DFT results

Q: What does PBEsol give for Nb9Te16Se2 [Cm] (far pair)?
A: The DOS near EF (about ±0.4 eV) is 0.412 states/eV per atom and the pair interaction energy E_int (negative values indicate attraction) is -0.088 eV.

Task: estimate the SCAN result for K4Au4SeS7 [Imm2] (remark: doubtful: it includes the strain energy of another functional's geometry).
Answer: heat of formation -0.76 eV/atom

Q: What does optB86b-vdW give for the neutral Al_i defect in orthorhombic calcium aluminum selenide CaAl2Se4 [Cccm] (28-atom host supercell) (remark: doubtful)?
A: The total spin magnetic moment of the cell is 0.499 Bohr magnetons and the maximum atom-resolved spin moment is 0.061 Bohr magnetons.

Task: estimate the MACE-MPA-0+D3(BJ) (machine-learned potential) result for monoclinic aluminum niobium oxide AlNbO4 [P2/c].
Answer: mean atomic volume 10.3 A^3/atom

Q: What does r2SCAN give for the Sn_Pb defect in trigonal intermetallic LaPdPb [P31m] (1-in-9 replacement)?
A: The lattice constant a is 7.836 Å, the c is 4.216 Å, the mean dopant-site bond length (CN = 4) is 2.862 Å and the per-atom volume change ΔV/V0 is -0.426 %.

Task: estimate the rVV10 result for Cd substituting for Zn in ZnC2O4 [P21/c] (1 in 4).
Answer: ΔE_sub 0.58 eV

Q: What does r²SCAN+SOC give for the (001) surface of AuSnSb [P213] (13.3 Å film) (remark: doubtful)?
A: The DOS near EF (about ±0.2 eV) is 0.287 states/eV per atom.

Q: What does MS-PBEl give for the tetragonal intermetallic YbPb (101) surface [P4/mmm] (t_film = 11.0 Å) (remark: doubtful: it includes the strain energy of another functional's geometry)?
A: The surface energy σ is 0.61 J/m2.

Task: estimate the PBEsol result for the neutral Sc_Pt defect in trigonal intermetallic CaScPt2Ga2 [P-3m1] (36-atom host supercell).
Answer: DOS near EF (about ±0.4 eV) 0.600 states/eV per atom

Q: What does PBEsol give for tetragonal Sc4AsPSb2 [P4/mmm]?
A: The DOS near EF (about ±0.4 eV) is 0.170 states/eV per atom and the alloy formation enthalpy from the P4/mmm parent compounds Sc2AsSb and Sc2PSb is 1.933 meV/atom.

Q: What does r2SCAN give for CdHg2SeO6 [P-1]?
A: The calculated largest energy gap near the Fermi level is 1.558 eV and the calculated energy gap between occupied and unoccupied states is 1.558 eV.

Q: What does OFR2 give for tetragonal intermetallic TiNbCo4Al2 [P4/mmm]?
A: The total magnetic moment per atom is 0.38 Bohr magnetons per atom.

Task: estimate the r2SCAN result for the neutral Co_Al defect (next to 6 Al, 4 Cu and 1 Rh) in trigonal intermetallic RhCoCu2Al6 [P3m1] (30-atom host supercell).
Answer: average outward displacement of the defect's nearest neighbors -0.034 Å and max. displacement of host atoms 0.141 Å

Q: What does r2SCAN give for Si substituting for In (site 2 of 3) in Ca2AgIn8 [P4/mmm] (1 in 32)?
A: The DOS near EF (about ±0.4 eV) is 0.407 states/eV per atom.

Task: estimate the r2SCAN result for the tetragonal gallium aluminum antimonide Ga4AlSb5 (100) surface [I-4] (t_film = 9.7 Å).
Answer: EA 4.23 eV

Task: estimate the HSE06 result for Ti3WGeSi7 [P2].
Answer: DOS near EF (about ±0.4 eV) 0.229 states/eV per atom